Relaxed structures from a DFT study of the reaction Co(acac)3* → Co(acac)2* + acac* on Si-terminated CoSi2(111) precovered with 2.0 acac per nm²

They can include metastable forms and reference structures, such as a clean host or a free molecule. Learned potentials proposed many of the starting structures, and made any amorphous part.

A slab (C15Co48H21O6Si96), relaxed in rev-vdW-DF2 with the first 72 atoms held:
186
Lattice="13.1029 0 0 -6.5515 11.3475 0 0 0 35" pbc="T T F"
Si 4.368 0 6
Si 10.919 0 6
Si 1.092 1.891 6
Si 7.643 1.891 6
Si -2.184 3.783 6
Si 4.368 3.783 6
Si 1.092 5.674 6
Si 7.643 5.674 6
Si -2.184 7.565 6
Si 4.368 7.565 6
Si -5.46 9.456 6
Si 1.092 9.456 6
Co 2.184 0 6.772
Co 8.735 0 6.772
Co -1.092 1.891 6.772
Co 5.46 1.891 6.772
Co 2.184 3.783 6.772
Co 8.735 3.783 6.772
Co -1.092 5.674 6.772
Co 5.459 5.674 6.772
Co -4.368 7.565 6.772
Co 2.184 7.565 6.772
Co -1.092 9.456 6.772
Co 5.459 9.456 6.772
Si 0 0 7.544
Si 6.551 0 7.544
Si 3.276 1.891 7.544
Si 9.827 1.891 7.544
Si 0 3.783 7.544
Si 6.551 3.783 7.544
Si -3.276 5.674 7.544
Si 3.276 5.674 7.544
Si 0 7.565 7.544
Si 6.551 7.565 7.544
Si -3.276 9.456 7.544
Si 3.276 9.456 7.544
Si 2.184 0 9.088
Si 8.735 0 9.088
Si -1.092 1.891 9.088
Si 5.46 1.891 9.088
Si 2.184 3.783 9.088
Si 8.735 3.783 9.088
Si -1.092 5.674 9.088
Si 5.459 5.674 9.088
Si -4.368 7.565 9.088
Si 2.184 7.565 9.088
Si -1.092 9.456 9.088
Si 5.459 9.456 9.088
Co 0 0 9.861
Co 6.551 0 9.861
Co 3.276 1.891 9.861
Co 9.827 1.891 9.861
Co 0 3.783 9.861
Co 6.551 3.783 9.861
Co -3.276 5.674 9.861
Co 3.276 5.674 9.861
Co 0 7.565 9.861
Co 6.551 7.565 9.861
Co -3.276 9.456 9.861
Co 3.276 9.456 9.861
Si 4.368 0 10.633
Si 10.919 0 10.633
Si 1.092 1.891 10.633
Si 7.643 1.891 10.633
Si -2.184 3.783 10.633
Si 4.368 3.783 10.633
Si 1.092 5.674 10.633
Si 7.643 5.674 10.633
Si -2.184 7.565 10.633
Si 4.368 7.565 10.633
Si -5.46 9.456 10.633
Si 1.092 9.456 10.633
Si 3.265 1.89 12.17
Si 9.833 1.896 12.178
Si -0.003 3.786 12.185
Si 6.555 3.783 12.17
Si -3.274 5.67 12.184
Si 3.264 5.675 12.178
Si -0.006 7.558 12.184
Si 6.545 7.559 12.18
Si -3.279 9.438 12.175
Si 3.277 9.458 12.182
Si -0.002 11.336 12.17
Si 6.552 11.341 12.181
Co 10.933 0.001 12.945
Co 1.08 1.893 12.942
Co -2.179 3.787 12.946
Co 1.084 5.674 12.946
Co 7.649 5.676 12.944
Co -2.185 7.553 12.945
Co 4.356 7.576 12.946
Co 1.091 9.443 12.939
Co 7.633 9.435 12.941
Co 7.646 1.89 12.967
Co 4.359 3.781 12.962
Co -2.19 11.333 12.959
Si 5.454 1.884 13.604
Si 5.458 5.675 13.626
Si -4.377 11.342 13.624
Si 2.185 11.339 13.627
Si 11.994 1.897 13.722
Si 2.178 3.778 13.698
Si 8.736 3.784 13.696
Si -1.092 5.672 13.728
Si 2.184 7.548 13.72
Si -4.356 7.573 13.722
Si -1.09 9.451 13.694
Si 5.458 9.457 13.718
Si 10.941 0.001 15.267
Si 1.042 1.909 15.26
Si 7.68 1.893 15.325
Si -2.183 3.8 15.268
Si 4.35 3.814 15.319
Si 1.079 5.666 15.267
Si 7.683 5.712 15.263
Si -2.167 7.561 15.264
Si 4.36 7.587 15.269
Si 1.107 9.408 15.258
Si 7.633 9.444 15.263
Si -2.196 11.324 15.315
Co 5.462 1.896 15.844
Co 2.144 0.006 15.863
Co 5.484 5.712 15.864
Co 2.205 11.309 15.866
Co 11.959 1.902 16.039
Co 2.158 3.768 15.986
Co 8.737 3.815 15.983
Co -1.093 5.675 16.041
Co 2.202 7.516 16.034
Co -4.331 7.611 16.039
Co -1.064 9.446 15.981
Co 5.462 9.459 16.037
Si 0.001 0.021 16.663
Si 6.559 0.027 16.658
Si 3.296 1.877 16.66
Si -0.011 3.777 16.706
Si 6.532 3.781 16.659
Si 3.29 5.622 16.745
Si -3.276 5.69 16.704
Si 0.013 7.562 16.7
Si 6.57 7.563 16.665
Si 3.265 9.444 16.663
Si -3.232 9.504 16.748
Si 9.773 1.909 16.751
O 6.844 0.287 18.372
O 3.383 1.481 18.37
O 9.319 1.635 18.44
O 6.151 3.904 18.369
O 3.747 5.365 18.434
O -3.236 10.009 18.443
H 11.705 0.702 19.107
H 1.596 3.262 19.144
H 3.355 7.895 19.112
H 7.862 8.415 19.117
H -0.349 9.193 19.147
H 8.583 4.561 19.161
C 9.602 0.758 19.371
C 2.533 1.378 19.361
C 6.48 4.686 19.366
C 4.357 6.044 19.375
C -4.136 10.206 19.376
C 0.809 10.95 19.362
C 2.076 0.139 19.832
C 5.631 5.697 19.84
C 2.111 11.173 19.831
C 10.98 0.826 19.937
C 3.602 7.199 19.94
C -4.764 8.979 19.945
C 2.07 2.665 19.95
C 7.823 4.442 19.961
C -0.073 9.906 19.952
H 2.938 3.256 20.284
H 7.902 3.392 20.288
H 2.634 6.856 20.343
H -1.022 10.36 20.281
H 11.168 1.83 20.352
H -3.986 8.312 20.354
H 11.159 0.064 20.706
H 1.37 0.177 20.663
H 6.012 6.285 20.676
H 4.164 7.731 20.718
H 7.595 9.205 20.718
H 2.432 10.542 20.662
H 1.366 2.525 20.779
H 8.048 5.116 20.796
H 0.399 9.369 20.784
